Computed values

Formula  System  Method  r(Sb–O_lig) [Å]  d(Sb–OH) [Å]
[Sb(H3SiO4)(OH)2] species in an aqueous medium  trigonal pyramidal, singlet, ligand bound by 1 O, protonated at O ×3; ligand, in any protonation state: silicate  B3LYP-D4/C-PCM with no outer waters  2.020  2.024